Computed values

1. Hf2GaAl3 (R-3m, no. 166): HSE06 softest optical mode frequency at q = 0 (negative if unstable) 108.8 cm⁻¹
2. CdAlAsSe (R3m, no. 160), -3% biaxial strain in the (0001) plane, other dimensions held: r²SCAN nearest-neighbor distance averaged over all atoms 2.440 Å, shortest bond length from Se to its first coordination sphere 2.389 Å, distance from selenium to the furthest atom in its first coordination sphere 2.610 Å